DD-PBE0 on r2SCAN geometries gives Ag interstitial in hydrogenated amorphous silicon (a-Si:H, 10 at.% H) (charge state -1, E$_{F}$ at midgap, averaged over the lowest-energy site of each cell) (remark: not checked against measurements; a learned potential made the glass) an E$_{sol}$ (ref. free Ag atom) of -2.15 eV.
PBEsol on rescaled r2SCAN geometries gives one N atom captured by the Ir monovacancy in AlIr in #221 (4 Al and 1 Ir around N, counting Ir vacancy formation relative to pure Ir, N supplied by NH$_{3}$ with loss of H$_{2}$) (remark: not checked against measurements; the real crystal is probably full of vacancies, unlike this ideal one) a heat of solution without zero-point correction of 2.53 eV and a zero-point-corrected dissolution energy (zero-point term from r²SCAN) of 2.12 eV.
r2SCAN+rVV10 predicts that one triplet O2 molecule in hydrogenated amorphous carbon (a-C:H) with 36% H (modelled as C96H54) (at one cell's lowest site, centred 2.33 Å from the nearest atom of the undisturbed glass, closest contact O to H 2.41 Å) (remark: not checked against measurements; the glass is a bond-switching model; the search can miss sites where the gas takes an electron or reacts) has a ΔE$_{sol}$ (free gas → dissolved state, negative if exothermic) of -0.28 eV and a zero-point correction to the dissolution energy of 0.03 eV.
r2SCAN gives a single Co impurity in OSG (SiCOH) with a CH3/Si ratio of 1 (charge state 0, averaged over the lowest-energy site in each cell) (remark: not checked against measurements; the glass is a bond-switching model) an E$_{sol}$ vs. bulk Co of 3.39 eV and an E$_{sol}$ (ref. free Co atom) of -1.24 eV.
r2SCAN predicts that Ru interstitial in hydrogenated amorphous silicon carbonitride (a-SiCN:H, 21 at.% H) (charge state +2, E$_{F}$ at midgap, averaged over the lowest-energy site of each cell) (remark: not checked against measurements; the glass is a bond-switching model; charge or spin leaves the guest in some cells; the guest binds to a flaw of the glass in some cells; the glass settled further in some cells) has an E$_{sol}$ vs. bulk Ru of 3.13 eV and an E$_{sol}$ (ref. free Ru atom) of -3.14 eV.
r2SCAN gives a Si substitutional (SiNb) in Nb in #229 (remark: not checked against measurements) an impurity formation energy of Si with μ_Si = E$_{bulk}$(Si) of -1.18 eV.
r2SCAN gives an Cu atom dissolved interstitially in amorphous Ti$_{38}$B$_{25}$N$_{37}$ (optimized from starting points in the largest free-volume pockets, avg. over sites) (remark: not checked against measurements; a learned potential made the glass; the glass settled further at some sites) an E$_{sol}$ vs. bulk Cu of 0.98 eV.
r2SCAN on r2SCAN+rVV10 geometries predicts that one triplet O2 molecule in amorphous Si4O5N2 (at one cell's lowest site, centred 2.67 Å from the nearest atom of the undisturbed glass, closest contact O to O 2.77 Å) (remark: not checked against measurements; a learned potential made the glass; the search can miss sites where the gas takes an electron or reacts) has a ΔE$_{sol}$ (free gas → dissolved state, negative if exothermic) of 0.02 eV.